crystal	space group	method	result
potassium vanadium sulfide KV10S16	P2/c	r2SCAN meta-GGA	energy of formation -1.24 eV per atom
B2In3O12Ta3	P-62m	r2SCAN meta-GGA	bulk modulus 174 GPa